First-principles data

[r²SCAN] hexagonal Ti3C (P63/mcm): heat of formation = -0.40 eV atom⁻¹